First-principles data

TiO(20-1)/CaB2O4(101) by r2SCAN+rVV10 with HSE06 band edges (remark: this method failed a lab check: a barrier's change between two metals on one substrate) → Schottky barrier to the conduction band 1.26 eV, Schottky barrier to the valence band 5.96 eV
interstitial H at the Al(001)/Si(001) interface, impurity sheet density 1.69×10¹⁴ cm⁻² by DFT (r2SCAN) (remark: an idealized interface; this method failed its lab check) → barrier height for electrons (ΦB,n) 0.63 eV, p-type SBH 0.15 eV